| formula | space group | system | theory | remark | result |
|---|---|---|---|---|---|
| GeS₂ | P4₂/nmc, #137 | S-on-Ge antisite defect (SGe) | r2SCAN+rVV10 with HSE06 band edges | - | (+/2+) double donor level above the valence band 0.04 eV; (+/2+) double donor level below the conduction band 2.22 eV; (0/+) donor level above the valence band 0.73 eV; (0/+) donor level below the conduction band 1.54 eV; (-/0) acceptor level above the valence band 1.30 eV; (-/0) acceptor level below the conduction band 0.96 eV |
| quartz (SiO₂) | P3₂21, #154 | N–Na defect pair (N_O–Naᵢ) | HSE06 | the host may rearrange around N_O–Na_i(-2); some electrons of N_O–Na_i(-2) may be the host's own | (2-/0) transition level above the valence band 7.51 eV; (2-/0) transition level below the conduction band 0.27 eV |
| perovskite YGaO₃ | Pnma, #62 | Y vacancy defect (VY) | HSE06 | - | (3-/+) transition level above the valence band 1.80 eV; (3-/+) transition level below the conduction band 4.02 eV |
| Y₂Mo₄O₁₅ | P2₁/c, #14 | Mo self-interstitial (Moᵢ) | r2SCAN with HSE06 band edges | - | (5+/6+) transition level above the valence band 0.38 eV; (5+/6+) transition level below the conduction band 4.42 eV; (4+/5+) transition level above the valence band 1.17 eV; (4+/5+) transition level below the conduction band 3.63 eV; (3+/4+) transition level above the valence band 1.69 eV; (3+/4+) transition level below the conduction band 3.11 eV |